Simulation summary

1. Zr segregant at the Al-terminated Cu(111)/α-Al2O3(0001) coincidence interface, 0.72 nm² of interface per solute atom, surface cell ratio 13:4, relative rotation 13.9°, residual Al2O3 strain -4.2% / -4.2%: r²SCAN (remark: not checked against measurements; an idealized interface, with no sites tried inside the Al2O3; the cell's two interfaces act on each other across the thin layer; the fracture surfaces are metastable) free-surface segregation energy from a substitutional site in bulk Cu (negative if bound) (solute on the Cu fracture surface) -1.11 eV
2. Pt segregated at the Σ3 (112)[1-10] symmetric tilt grain boundary in fcc Cu, areal solute density 1/0.63 nm⁻²: r²SCAN (remark: not checked against measurements) free-surface segregation energy from a substitutional site in bulk Cu (negative if bound) (solute at its most stable site on either fracture surface) -0.14 eV
3. Sn at the coincidence interface of Cu(111) with Mo(110), one solute atom per 1.11 nm², matched at 10:8 surface cells, rotated by 5.3°, Mo strained by 0.3% and -1.7%: r²SCAN (remark: not checked against measurements; an idealized interface, with no sites tried inside the Mo; the conductor would break within itself first) free-surface segregation energy from a substitutional site in bulk Cu (negative if bound) (solute on the Cu fracture surface) -1.52 eV